DFT results

Pnma Sb2Se3(100) on P4/nmm LaOF(100)
functional: r2SCAN+rVV10 with HSE06 band edges
valence offset (film less substrate): 2.08 eV
conduction offset (film less substrate): -2.98 eV

tetragonal Si₃Ge (112) [diamond structure (110)]/tetragonal Ga₂AsP (112) [zincblende (110)] junction
functional: r2SCAN+rVV10
remark: not checked against measurements
valence offset (film less substrate): 0.27 eV
conduction offset (film less substrate): -0.66 eV

hexagonal Hf (0001) on a hexagonal InN (112̄0) substrate
functional: r2SCAN+rVV10 with HSE06 band edges
remark: this method failed a lab check: a barrier's change between two metals on one substrate
electron barrier: -0.57 eV
hole barrier: 1.25 eV

Cd (0001) on a CaWO₄ (001) substrate
functional: r2SCAN+rVV10
spacing: 2.77 Å

tetragonal CuAlSe₂ (110)/tetragonal ZnGeAs₂ (110) junction
functional: r2SCAN+rVV10 with dielectric-dependent hybrid r2SCAN band edges
remark: not checked against measurements
valence offset (film less substrate): -0.81 eV
conduction offset (film less substrate): 0.78 eV

C in place of Si at the interface of NiSi(001) on Si(001), 1.12×10¹⁴ per cm²
functional: r2SCAN meta-GGA
remark: another sort of site lies lower; an idealized interface; this method failed its lab check
shift of the electron barrier (doped less clean): -0.03 eV

monoclinic Pd₇Se₂ (100)/α-Li₂O (111)
functional: r2SCAN+rVV10
remark: this method failed a lab check: work of separation
work of separation: 0.83 J/m²

Al (001) on a MoO₂ (010) substrate
functional: r2SCAN+rVV10
remark: this method failed its lab check
work of separation: 2.39 J/m²
work of adhesion (at most twice the metal's surface energy): 2.39 J/m²
contact angle: 7 degrees

B1 LaBi (100)/cubic Hg₃S₂Cl₂ (100)
functional: r2SCAN+rVV10
remark: this method failed a lab check: work of separation
work of separation: 1.26 J/m²

Ga on InAlP₂ (001)
functional: r2SCAN with HSE06 band edges
remark: this method failed a lab check: a barrier's change between two contacts on one III–V crystal; this method failed a lab check: a barrier's change between two nitrides or other such compounds on Si or Ge
electron barrier: 1.09 eV
hole barrier: 1.14 eV

1L-MoTe₂ contacted by Rh (100)
functional: r2SCAN+rVV10
unrelaxed work of separation: 1.858 J/m²
spacing: 2.349 Å
work function of the contact: 5.200 eV
change of vacuum level on adding the sheet: -0.799 eV

CoSi₂ on CdTe (001)
functional: r2SCAN meta-GGA
interface energy: 1.38 J/m²

a-ZrO₂ with a crystalline TaWN₂ overlayer, with 2 O/nm² at the interface
functional: r2SCAN meta-GGA
remark: a learned potential made the glass; this method failed its lab check
effective work function: 4.707 eV

Er3Si5 on GaN(000-1)
functional: r2SCAN with HSE06 band edges
remark: this method failed its lab check; 4f levels left out
electron barrier: 0.09 eV
hole barrier: 3.06 eV

C49 HfGe₂ (010)/tetragonal Ba₄As₂O (001)
functional: r2SCAN+rVV10
shortest distance across: 2.56 Å
interface dipole: 2.28 eV

Ga(010) on TiO2(101) (anatase structure)
functional: r2SCAN+rVV10
remark: this method failed a lab check: a work of adhesion's change between two substrates
work of separation: 0.69 J/m²
work of adhesion (at most twice the metal's surface energy): 0.69 J/m²
contact angle: 119 degrees